Calculations on BiK₂Rb [P6̄m2] with HSE06 hybrid DFT yield a theoretical band gap E_g of 0.42 eV.